Simulation summary

When Cs2SnGeBr6 in P4/mmm (1:1 superlattice) is calculated with r2SCAN (remark: doubtful: the gap is so narrow that the bands may be inverted), the electron effective mass is 0.12 m₀.

We ran PBE on Li2Cu2TiS4 in Cm (2:2 superlattice) and found that its electron effective mass is 1.40 m₀.

When YInN2 in R-3m is calculated with PET-MAD-S 1.6 (machine-learned potential), the formation energy is -1.00 eV atom⁻¹.

When HfZrC2 in C2/m is calculated with PBE, the DOS within ~0.4 eV of E_F is 0.154 states/eV per atom.